Computed values

Within PBEsol, Co1 Cu2 Ni2 Pt1 (space group P3m1, No. 156) (SL with (m, n) = (2, 2)) is found to have a ρ_calc of 11.75 g/cm3, a ⟨d_NN⟩ of 2.473 angstrom, an a-axis length of 2.574 angstrom, a length of lattice vector c of 24.56 angstrom, an average distance from Co to its 12 nearest neighbors of 2.517 angstrom and an average distance from Pt to its 12 nearest neighbors of 2.610 angstrom.
Within PBEsol, ordered Ta0.5Nb0.5C (space group P-6m2, No. 187) is found to have a ρ_calc of 10.90 g/cm3, a ⟨d_NN⟩ of 2.256 angstrom, an a-axis length of 3.028 angstrom, a length of lattice vector c of 5.713 angstrom and an average distance from C to its 6 nearest neighbors of 2.258 angstrom.